DFT results

Within r2SCAN+D3(BJ), 4H-tin disulfide (remark: doubtful: it includes the strain energy of another functional's geometry) is found to have an energy relative to the Fd-3m structure of 0.11 meV/atom.